First-principles data

compound & theory & distance to the nearest Mo atom (at its lowest site) [Å] & height above the clean surface's outermost atom (at its lowest site) [Å] & Bader charge (at its lowest site) [e] & magnitude of its Hirshfeld spin moment (at its lowest site) [μB] \\
\hline
In adatom on Mo(110) & r²SCAN+rVV10 & 2.78 & 2.23 & 0.03 & 0.00 \\